Simulation summary

formula & symmetry & system & method & remark & result \\
\hline
rhombohedral Al₂As₅B₂In & R3m & - & PET-OMAD-S+D3(BJ) (machine-learned potential) & - & average volume per atom 19.5 Å3/atom \\
orthorhombic MnSiY & Pnma & neutral manganese self-interstitial, 24-atom supercell, referenced to the pure elements & PET-OMat-S (machine-learned potential) & - & energy of formation 1.78 eV \\
monoclinic Ba₂Bi₂Mg & C2/c & indium substituting for magnesium, 1/6 substitution & SevenNet-l3i5 (machine-learned potential) & - & substitution energy E_sub 0.56 eV \\
tetragonal Ga₃NiRh₂ & P4/mmm & (101) surface plane, t_film = 11.3 Å & HSE12+SOC & - & electron work function 3.88 eV \\
rhombohedral Al4C3 & R-3m & Se substituting for C (5-fold site), 1 in 27 & DFT (LDA) & doubtful: it includes the strain energy of another functional's geometry & substitution energy E_sub 2.78 eV \\
cubic AlFe₂Mo & Fm3̄m & (110) surface plane, t_film = 4.1 Å & DFT (PBEsol) & not the ground state & magnetic moment 0.00 μB per atom \\
cubic Al₂RhRu & Fm3̄m & (110) surface plane, t_film = 8.4 Å & DFT (r2SCAN) & - & calculated Eg 0.00 eV \\
orthorhombic GeSi₁₁ & C222 & neutral silicon vacancy (site 3 of 5), germanium-rich, 24 atoms/cell & DFT (r2SCAN) & - & energy of formation 3.70 eV \\
trigonal ordered In₀.₂₅Al₀.₇₅As₀.₅Sb₀.₅ & P3m1 & - & MACE-MPA-0 (machine-learned potential) & - & compression modulus 53 GPa \\
SrNiCu2Ga4 & R-3m & - & BEEF-vdW & - & density of states N(E) averaged over approximately EF ± 0.2 eV 0.356 states/eV per atom \\
monoclinic tin(II) oxalate (SnC₂O₄) & C2/c & - & rVV10 & - & calculated widest gap in the density of states around EF 2.522 eV; calculated electronic gap between occupied and empty levels 2.522 eV \\
orthorhombic RuV₄W & Cmmm & (100) surface plane, t_film = 8.4 Å & DFT (PBEsol) & - & electron work function 4.76 eV \\
orthorhombic Mo₅Nb₆Rh & Immm & (001) surface plane, t_film = 20.3 Å & DFT (r2SCAN) & - & γ_surf 2.95 J/m^2 \\
orthorhombic O₄PV & Cmcm & neutral vanadium vacancy, 36-atom host supercell & hybrid DFT (HSE06) & not the ground state & calculated electronic gap between occupied and empty levels 2.092 eV; total spin moment ms of the cell 7 μB; maximum local spin moment 1.653 μB \\
In4GaAs5 & I-4 & neutral In vacancy, 40-atom cell & DFT (r2SCAN) & - & avg. 1NN radial relaxation around the defect (+ outward, − inward) -0.295 Å; maximum host-atom displacement 0.363 Å \\
CdHgC4N4Se4 & P1 & - & vdW-DF3-opt1 & - & calculated widest gap in the density of states around EF 2.155 eV; calculated electronic gap between occupied and empty levels 2.155 eV \\